We ran PET-MAD-S 1.6 (machine-learned potential) on RaAgSF (space group P4/nmm) and found that its E$_f$ is -2.21 eV per atom.

We ran GGA-PBEsol on Mg$_4$SnTe$_5$ (space group Imm2) and found that its E$_f$ is -0.63 eV per atom.

We ran GGA-PBEsol on FeSi$_2$ (space group Cmce) and found that its E$_f$ is -0.56 eV per atom. In the lab, FeSi2 (Cmce) shows a formation enthalpy of -18.6 kcal/mol, or -0.269 eV/atom (298 K).

We ran DFT-LDA on Sn$_2$TiTe$_6$ (space group P$\bar{3}$1m) (remark: doubtful: it includes the strain energy of another functional's geometry) and found that its E$_f$ is -0.26 eV per atom.